Calculated properties

[r2SCAN+rVV10] bare anatase TiO2(101), Cl atom (bonded to Ti, and to Ti of the surface; one of 3 alike) of intact adsorbed TiCl4, coverage 0.86 per nm²: r(Cl-Ti) = 2.55 Å, Cl–Ti(surf) bond length = 2.41 Å, height above the topmost non-hydrogen atom of the adsorbate-free surface = 1.6 Å
[B2GP-PLYP-D3(BJ)//ωB97X-D3(BJ)] the gas-phase dissociative electron attachment e⁻ + ZrCl3(hmds) → ZrCl2(hmds)⁻ + Cl, hmds: bis(trimethylsilyl)amido (remark: not checked against measurements): thermodynamic threshold energy at 0 K = 4.04 eV
[PBEsol ΔSCF on HSE06 geometries] SiO2 on Si0.75Ge0.25(001) strained to Si, Ge atom (bonded to 3 Si at 2.42 to 2.71 Å and 1 Ge at 2.44 Å; 3.5 Å from the defect's centre; 6.5 Å into the Si0.75Ge0.25 from the other interface) at a Si vacancy (charge -2; 8.9 Å into the Si0.75Ge0.25 from the interface) in a stack (remark: atoms' shifts narrowly missed their lab check; one small model of the interface; the alloy is an ordered stand-in): Ge 2p BE shift vs. the same atom without the defect = -0.86 eV, initial-state Ge 2p binding energy shift relative to the same atom in the defect-free structure = -0.77 eV, final-state term of ΔE_B(Ge 2p) relative to the same atom in the defect-free model = -0.09 eV
[HSE06 hybrid DFT] wurtzite beryllium oxide, diffusion of interstitial N, path: the lowest for long-range travel, charge -1 (remark: not checked against measurements): lowest principal component of the activation elastic dipole tensor, transition state minus the orientation average of the ground state (positive if the crystal expands) = -9.5 eV, intermediate principal value of the saddle-point elastic dipole tensor relative to the orientation-averaged ground state (positive = expansive) = -5.9 eV, ΔP_max, largest principal elastic dipole of the transition state after subtracting the orientation-averaged ground-state dipole (positive for dilatation of the crystal) = 14.9 eV
[optB86b-vdW on r2SCAN geometries] niobium disilicide (NbSi2) (space group P6222), dissolved Cu, chemical-potential range limited by precipitation of the pure elements or by vacancies forming spontaneously, without other compounds as competing phases (remark: the same calculation in r2SCAN missed its lab check): equilibrium activation energy Q for diffusion via Si vacancies in the Nb-rich limit, measured from its lowest-energy site = 2.50 eV, equilibrium E_a for Si-vacancy-assisted diffusion from the ground-state site, Si-rich = 3.30 eV
[r2SCAN meta-GGA] HZO (HfZrO4) (space group Pc), Sr atom occupying a Hf lattice site, total spin moment of 1 μB in the -1 charge state and 0 μB in the -2 charge state (remark: one charge is never the lowest (negative U); this method missed its lab check): (−1/−2) defect level above the top of the valence band = 0.38 eV, (−1/−2) defect level below the bottom of the conduction band = 4.09 eV
[GGA-PBEsol] perovskite BaZrO3 supercell of 8 formula units with 2 Ba replaced by La and another 1 Ba removed, most stable configuration found, fully relaxed, Pm symmetry, pseudocubic a ≤ b ≤ c, clamped single-domain values at 0 K (remark: not checked against measurements; the cell is polar, so this may be a frozen ferroelectric's response): a-axis relative permittivity between −1 and +1 MV/cm = 58.9, ΔP_a at E = 1 MV/cm (stiffer polarity) = 4.71 μC/cm², ESD at 1 MV/cm along a (stiffer bias polarity) = 2.31 J/cm³, induced dipole moment per unit volume along a at 1 MV/cm (softer bias polarity) = 5.54 μC/cm², dielectric energy density under 1 MV/cm applied in the more polarizable sense along a = 2.87 J/cm³
[r2SCAN with semicore states] amorphous Ga-Zn oxide (Ga:Zn = 5:1), Ga atom (bonded to 4 O at 1.85 to 1.92 Å), defect-free, quenched sample 8 (remark: such values missed their lab check; a learned potential made the glass): C_Q(⁷¹Ga) = 10.6 MHz
[r2SCAN molecular dynamics] monolayer of WS2, one impact of a neutral 15 eV Ar atom, incident along the normal, on a line that passes 0.49 Å from S at the top and 1.42 Å from W 1.6 Å below the top, slab at 0 K, depths below the host's highest atom, negative above it (remark: one trajectory, not a mean): projectile kinetic energy E_k at time 1.3 fs = 15.01 eV, projectile kinetic energy E_k at time 8.9 fs = 14.90 eV, projectile kinetic energy E_k at time 16.7 fs = 13.87 eV, projectile kinetic energy E_k at time 25.1 fs = 8.95 eV, projectile kinetic energy E_k at time 29.3 fs = 5.47 eV, projectile kinetic energy E_k at time 42.4 fs = 1.10 eV
[r2SCAN meta-GGA] a-InGaZnO (In:Ga:Zn = 3:2:1), O atom (bonded to 2 In and 1 Ga; 3.09 Å from the defect) at an O vacancy holding one H (charge +1; as H on metal; the missing O was bonded to 1 In, 1 Ga and 2 Zn; nearest metals In at 2.0 Å, Zn at 2.1 Å, Zn at 2.3 Å, Ga at 2.5 Å and In at 3.6 Å) (remark: such values missed their lab check; a learned potential made the glass; includes a lasting rearrangement of the glass): C_Q(¹⁷O) = 3.82 MHz, η_Q = 0.17
[GGA-PBEsol] bulk diffusion of W in fcc Ir (remark: the same calculation in r2SCAN missed its lab check): activation energy for diffusion (including any defect formation energy) = 5.16 eV
[ωB97M(2) with measured sublimation enthalpies and rev-vdW-DF2's formation energy of the solid] the reaction Co(iPr-amd)2(g) + 2/3 Si3H8(g) → CoSi2(s) + 2 CH3CH(CH3)NCCH2(g) + 2 CH3CN(g) + C2H4(g) + 17/3 H2(g), iPr-amd: N,N'-diisopropylacetamidinate (remark: the same calculation in ωB97M-V missed its lab check): heat of reaction at 298 K (ΔH) = 4.17 eV
[ωB97M-V/SMD//B3LYP-D4 with 12 explicit outer waters and a learned potential's vibrations] aqueous conversion of [Co(H3SiO4)2(H2O)4]⁺ (octahedral, singlet, ligand bound by 2 O, protonated at O ×6) to [Co(H3SiO4)2(H2O)4]⁺ (octahedral, quintet, ligand bound by 2 O, protonated at O ×6), ligand, in any protonation state: silicate (remark: not checked against measurements; unsure by about 10 kJ/mol): standard Gibbs free energy change at 25 °C = 21.0 kJ mol⁻¹
[PBEsol (partly with r2SCAN force constants) + T-matrix and Boltzmann transport] indium gallium zinc oxide (ZnInGaO4) (space group R3m), Pt atom occupying a Ga lattice site, ordered structure, charge state -1, off-center Pt, free-carrier scattering neglected, defect concentration 1 × 10²⁰ cm⁻³ (remark: the same calculation in r2SCAN missed its lab check on dopants that give free carriers; the defect's scattering is probably a little low; the real, disordered material conducts heat much less well): 300 K lattice thermal conductivity k_⊥c = 17.4 W m-1 K-1, κ_L ∥ c at room temperature = 13.2 W m-1 K-1
[r2SCAN meta-GGA] amorphous Ga-Zn oxide (Ga:Zn = 2:1), O atom (bonded to 2 Ga and 1 Zn; 3.16 Å from the defect) at an O vacancy holding one H (charge +1; as H on metal; the missing O was bonded to 3 Ga; nearest metals Ga at 1.7 Å, Ga at 2.1 Å, Ga at 3.0 Å, Ga at 3.0 Å and Zn at 3.1 Å) (remark: not checked against measurements; a learned potential made the glass; without the cell's charged background, about 0.2 eV higher per unit of positive charge; with the core hole its sign may differ): O 1s XPS binding energy shift (initial-state approximation) referenced to the mean of all O sites in the defect-free film = -0.20 eV, defect-induced initial-state shift in the O 1s binding energy of the same atom = 0.06 eV
[HSE06 hybrid DFT] tetragonal germania, defect pair of a Ga atom occupying a Ge lattice site and an Al atom occupying a Ge lattice site, charge -1, spin 1/2, about Cs symmetry, nucleus: Ge with 6 O at 1.86 to 1.93 Å, 3.32 Å from the atom with the most spin (remark: the isotropic part lacks core polarization): ⁷³Ge A-tensor principal component with the smallest absolute value = 1.22 MHz, intermediate-magnitude principal value of the ⁷³Ge hyperfine tensor = 1.39 MHz, principal ⁷³Ge HFCC of greatest magnitude = 1.39 MHz
[rev-vdW-DF2] transition state for N diffusion into Mo(111), adsorbed nitrogen at 9.7 atoms per nm² (5 per cell), only the most loosely bound atom going subsurface, between its most favorable sites on the surface and at most 2.15 Å below it (remark: the layer reconstructs the surface, and other reconstructions may be lower; a whole plane shifted sideways, so it may depend on the slab's size; the saddle leads to a state with another adatom moved): maximal host-lattice displacement u_max produced jointly by all N atoms in the cell = 1.99 Å, total host strain energy E_strain from all N atoms in the cell = 5.30 eV
[unimolecular rate theory on PBE0-D3(BJ)] gaseous Hf(N(CH3)2)4, p = 10 Pa, p(N2) = 100 Pa (remark: the same calculation in ωB97M-V missed its lab check on main-group rates): log10 of the total first-order rate constant for one-step unimolecular decomposition, in s⁻¹, at 400 °C = -0.5
[r2SCAN+rVV10 on rescaled PBEsol geometries] nickel monoaluminide (NiAl) (space group Pm-3m), kink in the step along [1-11] on the (110) surface, unreconstructed, from vicinal (6 5 -2) and (10 7 -2) slabs (kink spacings 8.3 and 11.6 Å, terrace widths 7.7 and 8.5 Å), averaged over the four kink types (remark: this method missed its lab check; not converged with the slab's thickness or the k-mesh; negative in at least one functional, perhaps from numerical error or the kinks' interaction): kink formation energy E_k = 308 meV
[LAK on r2SCAN geometries] α-Ga2O3 in space group R-3c with F on 1.04% of its O sites, N(F) = 6.5×10²⁰ cm⁻³, regularly spaced neutral dopants, constrained to the pristine r2SCAN cell, no SO coupling (remark: the same calculation in HSE06 missed its lab check): conductivity effective mass along c (pristine host, rigid-band model, same electron density) = 0.389 m_0, in-plane (⊥ c) electron optical mass for the rigid-band host at equal carrier concentration = 0.371 m_0
[PBE0-D3(BJ)//ωB97X-D3(BJ)] gas-phase dissociative ionization e⁻ + ZnEt(NMe2) → ZnEt + NMe2⁺ (rearranged) + 2 e⁻ (remark: not checked against measurements): thermodynamic threshold energy at 0 K = 8.63 eV
[HISS] 4H-silicon carbide, Zn atom occupying a Si lattice site, Si(h) site, total magnetization 1 μ_B (q = -1) and 0 μ_B (q = -2): configuration coordinate displacement ΔQ for the -1/-2 transition = 1.24 amu^½ Å, largest shift in atomic position between the relaxed -1 and -2 charge states = 0.12 Å
[PBEsol ΔSCF on r2SCAN+rVV10 geometries] clean Rh(111) surface, surface Rh atom (bonded to 9 Rh, and to Pt of the adsorbate; level with the adsorbate-free surface's top heavy atom; one of 2 alike) beside intact adsorbed Pt(MeCp)Me3, 1.01 nm⁻² coverage (remark: its lab check passed, but had no case like this; partly dissociated, with a bond stretched by over 18%): Rh 3d5/2 core-level binding energy relative to E_F (calibrated against one experimental peak) = 306.74 eV, ΔE_B(Rh 3d5/2) relative to the substrate line = -0.48 eV
[r2SCAN with HSE06 band edges] Dy2O3 (space group Ia-3), Se on O's site (remark: an unsure finite-size correction; the carriers may be the host's own; a charge may not be stable; the host's gap may be too narrow; 4f levels left out): (+6/+4) defect level above the top of the valence band = 0.49 eV, (+6/+4) defect level below the bottom of the conduction band = 4.96 eV